BaRh3Sn2 (P6/mmm) by WC -> D(E) averaged from about 0.2 eV below to about 0.2 eV above E_F 0.370 states/eV per atom
CsErO2 (R-3m) by TASK -> magnetization M 0.8 μ_B/atom